Simulation summary

Compound & Case & Functional & Remark & ΔH$_{rxn}$(298 K) [eV] \\
\hline
reaction RuF5(g) + 5/2 H2O(g) → Ru(s) + 5/4 O2(g) + 5 HF(g) & - & CCSD(T) with measured sublimation enthalpies & - & 0.22 \\
reaction 2 MoOF4(g) + 2 NH3(g) → Mo(s) + MoO2F2(g) + N2(g) + 6 HF(g) & - & ωB97M-V with measured sublimation enthalpies & this method missed its lab check & 1.44 \\
reaction 2 Rh(CH2CHCH2)3(g) + 9 AlH3(N(CH3)3)(g) → Rh2Al9(s) + 9 N(CH3)3(g) + 9 C2H4(g) + 21/2 H2(g) & - & CCSD(T) with measured sublimation enthalpies and rev-vdW-DF2's formation energy of the solid & - & -4.74 \\
reaction 1/2 [RhCl(PF3)2]2(g) + 1/2 Zn(C2H5)2(g) → Rh(s) + 1/2 ZnCl2(g) + 2 PF3(g) + 1/2 C2H4(g) + 1/2 C2H6(g) & - & CCSD(T) with measured sublimation enthalpies & - & 0.18 \\
reaction Ti(CH3)Cl3(g) + 13/2 [AlH(CH3)2]2(g) → Al3Ti(s) + 7 Al(CH3)3(g) + 3 Al(CH3)2Cl(g) + 13/2 H2(g) & - & ωB97M-V with measured sublimation enthalpies and rev-vdW-DF2's formation energy of the solid & this method missed its lab check & 1.45 \\
reaction Ir(C2H4)2Cp(g) + 5/4 CH3OH(g) → Ir(s) + 9/2 C2H4(g) + 5/4 CO(g) & - & CCSD(T) with measured sublimation enthalpies & - & 1.38 \\
the reaction RhCp(CO)2(g) + 2 AlH3(N(CH3)3)(g) → RhAl(s) + AlCp(g) + 2 N(CH3)3(g) + 2 CO(g) + 3 H2(g) & - & ωB97M(2) with measured sublimation enthalpies and rev-vdW-DF2's formation energy of the solid & the same calculation in ωB97M-V missed its lab check & -0.19 \\
reaction IrCl(CO)3(g) + SiHCl3(g) + 3/2 H2(g) → IrSi(s) + 3 CO(g) + 4 HCl(g) & - & CCSD(T) with measured sublimation enthalpies and rev-vdW-DF2's formation energy of the solid & - & 2.07 \\
the reaction TiI4(g) + 4 SiH4(g) → TiSi2(s) + 2 SiI2(g) + 8 H2(g) & - & ωB97M-V with measured sublimation enthalpies and rev-vdW-DF2's formation energy of the solid & this method missed its lab check & 1.37 \\
PtSi(s) formation via Pt(PF$_{3}$)$_{4}$(g) + 1/2 Si$_{2}$H$_{6}$(g) → PtSi(s) + 4 PF$_{3}$(g) + 3/2 H$_{2}$(g) & - & ωB97M-V with measured sublimation enthalpies and rev-vdW-DF2's formation energy of the solid & this method missed its lab check & -0.16 \\
the reaction Ru(EtCp)2(g) + SiH3CH3(g) → RuSi(s) + 2 cyclo[C(CHCH3)CHCHCHCH](g) + 1/7 cyclo[C(CCH2)CHCHCHCH](g) + 25/7 H2(g) & - & ωB97M(2) with measured sublimation enthalpies and rev-vdW-DF2's formation energy of the solid & the same calculation in ωB97M-V missed its lab check & 3.03 \\
the reaction IrH(PF3)4(g) + Al(CH3)3(g) → IrAl(s) + 4 PF3(g) + C2H6(g) + CH4(g) & - & CCSD(T) with measured sublimation enthalpies and rev-vdW-DF2's formation energy of the solid & - & -0.35 \\
reaction Nb(N(CH3)2)5(g) + 2/3 Si3H8(g) → NbSi2(s) + 5 CH3NCH2(g) + 31/6 H2(g) & - & ωB97M(2) with measured sublimation enthalpies and rev-vdW-DF2's formation energy of the solid & the same calculation in ωB97M-V missed its lab check & 3.32 \\
reaction 3 Rh(CH2CHCH2)3(g) + 8 SiH2I2(g) → Rh3Si4(s) + 4 SiI4(g) + 9 CH3CHCH2(g) + 7/2 H2(g) & - & ωB97M-V with measured sublimation enthalpies and rev-vdW-DF2's formation energy of the solid & this method missed its lab check & -12.88 \\
the reaction MoBr4(g) + 2 Si2H6(g) → MoSi2(s) + 2 SiBr2(g) + 6 H2(g) & - & ωB97M-V with measured sublimation enthalpies and rev-vdW-DF2's formation energy of the solid & this method missed its lab check & -2.60 \\
reaction WCl$_{6}$(gas) + 7 SiHCl$_{3}$(gas) ⟶ WSi$_{2}$(solid) + 5 SiCl$_{4}$(gas) + 7 HCl(gas) & - & ωB97M(2) with measured sublimation enthalpies and rev-vdW-DF2's formation energy of the solid & the same calculation in ωB97M-V missed its lab check & -0.04 \\
the reaction 2 Ru(CO)5(g) + 6 SiH2I2(g) → Ru2Si3(s) + 3 SiI4(g) + 10 CO(g) + 6 H2(g) & - & ωB97M-V with measured sublimation enthalpies and rev-vdW-DF2's formation energy of the solid & this method missed its lab check & -0.46 \\
reaction Ru(dmbd)(CO)3(g) + 3 [AlH(CH3)2]2(g) → RuAl6(s) + dmbd(g) + 3 CO(g) + 6 CH3(g) + 6 CH4(g) & dmbd: 2,3-dimethylbutadiene & CCSD(T) with measured sublimation enthalpies and rev-vdW-DF2's formation energy of the solid & - & 8.17 \\
reaction 3 IrCl(CO)3(g) + 13 SiH2I2(g) → Ir3Si5(s) + 13/2 SiI4(g) + 3/2 SiCl2(g) + 9 CO(g) + 13 H2(g) & - & ωB97M(2) with measured sublimation enthalpies and rev-vdW-DF2's formation energy of the solid & the same calculation in ωB97M-V missed its lab check & -0.26 \\
reaction 5 Al(C2H5)3(g) + TiBr4(g) → TiAl(s) + 4 Al(C2H5)2Br(g) + 7/2 C2H4(g) + 7/2 C2H6(g) & - & CCSD(T) with measured sublimation enthalpies and rev-vdW-DF2's formation energy of the solid & - & -1.14 \\